Computed values

Crystal & Space group & Method & Result \\
\hline
KSrPS4 & Pnma & r2SCAN+rVV10 & 3p-projected electron count per K site in the occupied bands 6.0; VBM-referenced center of mass of the occupied K 3p partial DOS -13.04 eV; 3p-projected electron count per P site in the occupied bands 2.8; 3p-projected electron count per S site in the occupied bands 4.9; VBM-referenced center of mass of the occupied S 3p partial DOS -1.96 eV \\
WMoSeS$_3$ & No. 187 & r2SCAN+rVV10 & formation energy per atom -0.89 eV per atom \\